Computed values

At the transition-state theory on RPBE//r²SCAN+rVV10 level, the reaction O-InMe2* + N2O → O-InMe(OMe)* + N2 (oxidant's insertion; following O-H* + InMe3 → O-InMe2* + CH4; the grafted In is bonded to one O and one OH of the surface) on α-cristobalite SiO2(101) with 4.9 single silanols per nm² (1.63 nm² cell) (remark: not checked against measurements) shows a log10 of the pseudo-first-order rate constant (s⁻¹) for reaction of a free site with the gas at 1 Torr and 100 °C of -25.9, a log10 of the pseudo-first-order rate constant (s⁻¹) for reaction of a free site with the gas at 1 Torr and 200 °C of -19.8, a log10 of the pseudo-first-order rate constant (s⁻¹) for reaction of a free site with the gas at 1 Torr and 300 °C of -15.8 and a log10 of the pseudo-first-order rate constant (s⁻¹) for reaction of a free site with the gas at 1 Torr and 400 °C of -12.9.

At the transition-state theory on rev-vdW-DF2//r²SCAN+rVV10 level, the etch step (*Ge)(*GeH)GeF2 + H2O(g) → (*Ge)GeF2(OH) + *GeH2 (H2O breaking the Ge-Ge chain bond; once the site has reacted with 1 HF) on Ge(110) with a single hydrogen atom chemisorbed on each first-layer germanium atom (1.36 nm² cell) (remark: r2SCAN+rVV10 missed its lab check on barriers) shows a log₁₀[r(1 Torr, 25 °C)/s⁻¹] for reaction from the gas phase (r per free site) of -16.9, a log₁₀[r(1 Torr, 250 °C)/s⁻¹] for reaction from the gas phase (r per free site) of -8.9, a log₁₀[r(1 Torr, 600 °C)/s⁻¹] for reaction from the gas phase (r per free site) of -4.5, a decadic logarithm of the barrier-crossing rate constant in s⁻¹ from the adsorbed state at 25 °C of -10.9 and a decadic logarithm of the barrier-crossing rate constant in s⁻¹ from the adsorbed state at 250 °C of -1.5.

According to transition-state theory on rev-vdW-DF2//r²SCAN+rVV10, the reaction Si3H8(g) → Si3H7* + H* (dissociative adsorption) at the two atoms of one dimer (bare Si and bare Si) on otherwise chlorine-terminated Si(001)-2×1 surface (2.36 nm² cell) (remark: r2SCAN+rVV10 missed its lab check on barriers) has a log10 of the pseudo-first-order rate constant (s⁻¹) for reaction of a free site with the gas at 1 Torr and 400 °C of 3.2, a log10 of the pseudo-first-order rate constant (s⁻¹) for reaction of a free site with the gas at 1 Torr and 600 °C of 2.5, a log10 of the pseudo-first-order rate constant (s⁻¹) for reaction of a free site with the gas at 1 Torr and 800 °C of 2.2, a log10 of the pseudo-first-order rate constant (s⁻¹) for reaction of a free site with the gas at 1 Torr and 1000 °C of 2.0, a decadic logarithm of the unimolecular rate constant (s⁻¹) for reaction of the adsorbed complex at 400 °C of 10.2 and a decadic logarithm of the unimolecular rate constant (s⁻¹) for reaction of the adsorbed complex at 600 °C of 10.6.